DFT results

r2SCAN gives a Cr dopant on a Mn site (CrMn) in pyrochlore Sc$_{2}$Mn$_{2}$O$_{7}$ (1 of 8 replaced) a total magnetic moment per cell of 23 μ_B and a largest local spin magnetic moment μ$_{spin}$ of 2.682 μ_B.

r2SCAN predicts that Ca$_{2}$O$_{2}$Cl$_{3}$ [C2/m] has a formation energy from the elements of -2.1 eV per atom.

PET-MAD-S 1.6 (machine-learned potential) gives BaMgAu$_{2}$Al$_{2}$ [P$\bar{3}$m1] an average volume per atom of 23 Å^3/atom.

HSE06 gives neutral antisite Al on the Ag sublattice (AlAg) (site 2 of 3) in Ag$_{3}$Al$_{5}$ [P4mm] (32-atom cell, Al-rich growth conditions) (remark: doubtful: it includes the strain energy of another functional's geometry) a formation enthalpy of 0.2 eV.

LDA predicts that Mg$_{4}$Au$_{3}$Ge [C2/m] has a mean density of states in a window of roughly ±0.4 eV centred on E$_{F}$ of 0.280 states/eV per atom.

HSE06 gives a (010) slab of ordered Cd$_{0.2}$Hg$_{0.8}$Se$_{0.2}$Te$_{0.8}$ [Imm2] (6.8 Å slab) a computed direct gap E$_{g}$,dir of 1.174 eV.

HSE06 predicts that a Nb dopant on a Zr site (NbZr) (next to 1 Al, 12 Ni and 3 Zr) in Zr$_{3}$Ni$_{8}$Al [Cm] (1 of 9 replaced) (remark: doubtful: it includes the strain energy of another functional's geometry) has a ΔE$_{sub}$ of 1.2 eV.

OFR2 gives Ca2BN2F [Pnma] (remark: doubtful: it includes the strain energy of another functional's geometry) a formation energy from the elements of -2.0 eV per atom.

HSE06 gives a F dopant on an O site (FO) (site 2 of 7) in BaCdP$_{2}$O$_{7}$ [P$\bar{1}$] (1 of 28 replaced) a unit-cell edge length a of 5.709 Å, a unit cell dimension b of 7.383 Å, a lattice constant c of 7.604 Å, a mean dopant–nearest-neighbour distance of 1.574 Å and an atomic volume change ΔΩ/Ω$_{0}$ of 3.287 %.

PBEsol gives La$_{8}$Pt$_{5}$AuPb$_{2}$ [Fmm2] a mean density of states in a window of roughly ±0.4 eV centred on E$_{F}$ of 0.737 states/eV per atom and an energy of mixing ΔE$_{mix}$ (reference states: La$_{4}$Au$_{3}$Pb and La$_{4}$Pt$_{3}$Pb, both in space group Pmm2) of 5.268 meV atom⁻¹.

optPBE-vdW gives the neutral In vacancy (VIn) (next to 4 P) in In$_{2}$Ga$_{4}$P$_{5}$Sb [Cm] (36-atom cell, μ$_{i}$ = μ$_{i}$(pure element)) (remark: doubtful: it includes the strain energy of another functional's geometry) a formation enthalpy of 2.8 eV.

PET-MAD-S 1.6 (machine-learned potential) predicts that TiCu4Al [Cmmm] has an average volume per atom of 13 Å^3/atom.

r2SCAN predicts that a neutral W vacancy (site 3 of 4) in Ti2W4CN5 [P3m1] (48-atom cell) has a mean density of states in a window of roughly ±0.4 eV centred on E$_{F}$ of 0.421 states/eV per atom.

HSE06 predicts that a (100) slab of ZrS$_{2}$ [P2$_{1}$/m] (19.2 Å slab) has a computed energy band gap of 2.0 eV. Experiment gives bulk ZrS2 (P-3m1) a band gap of 1.82 eV.

HSE12s gives a (101) slab of ZrNb$_{4}$Mn$_{5}$ [P4/mmm] (9.0 Å slab) a computed energy band gap of 0.0 eV.

PBEsol gives a (10$\bar{1}$0) slab of Au$_{3}$Cu$_{2}$Zn$_{3}$ [P$\bar{6}$2m] (18.1 Å slab) (remark: doubtful: the k-mesh, or the interpolation on it, may be too coarse) a work function Φ of 4.6 eV.

r2SCAN+SOC predicts that InGeGaTe$_{3}$ [Fmm2] has a mean density of states in a window of roughly ±0.4 eV centred on E$_{F}$ of 0.334 states/eV per atom.

HSE06 gives a (010) slab of ordered GaP$_{0.2}$As$_{0.6}$Sb$_{0.2}$ [Imm2] (6.1 Å slab) a computed energy band gap of 0.5 eV.

HSE06 predicts that a Zr dopant on a vanadium site (Zr$_{V}$) (site 2 of 2) in SrTa$_{2}$V$_{2}$O$_{11}$ [Cm] (1 of 4 replaced) has a computed widest DOS gap near the Fermi level E$_{F}$ of 2.684 eV, a computed highest occupied to lowest unoccupied eigenvalue gap of 2.684 eV, a total magnetic moment per cell of 1 μ_B and a largest local spin magnetic moment μ$_{spin}$ of 0.815 μ_B.

HSE06 gives a (11$\bar{2}$0) slab of AlBN$_{2}$ [R3m] (4.3 Å slab) a computed direct gap E$_{g}$,dir of 2.340 eV.

r2SCAN gives HfZrSnN [P$\bar{6}$m2] a mean density of states in a window of roughly ±0.4 eV centred on E$_{F}$ of 0.423 states/eV per atom.

PBEsol gives a (010) slab of TiTaW$_{2}$ [Imm2] (9.0 Å slab) a surface energy of 2.9 J/m^2.

BEEF-vdW gives Sr$_{5}$Ga$_{2}$ [C2/c] a mean density of states in a window of roughly ±0.4 eV centred on E$_{F}$ of 1.070 states/eV per atom.

PBEsol predicts that TaNb3Cr8 [P-4m2] has an average volume per atom of 13 Å^3/atom.